a single H trapped at an O vacancy in amorphous In–Sn–O with an In:Sn cation ratio of 1:1 was studied in HISS (remark: a learned potential made the glass; not checked against measurements), where its σ(ΔE) over sites per H for vacancy filling from H2(g), q_empty = 0, q_filled = +1, E_F = E_CBM equals 0.45 eV and its σ(ΔE) over sites per H for vacancy filling from H2(g), q_empty = +2, q_filled = +1, E_F = E_CBM equals 0.36 eV.